Simulation summary

Compound; Space group; Case; Theory; Cleavage energy E_cl [J/m2]
trigonal HfSn3S8; P-3m1; isolated sheet, 1L nanosheet; rVV10; 0.35
tetragonal YOI; P4/nmm; isolated sheet, 3L; SevenNet-l3i5+D3(BJ) (machine-learned potential); 0.29
tetragonal AgCdSb3; I4mm; isolated sheet, 3L; DFT (LDA); 0.49
InGaSe2; P63mc; sheet, 1 layer; PET-MAD-S 1.6+D3(BJ) (machine-learned potential); 0.30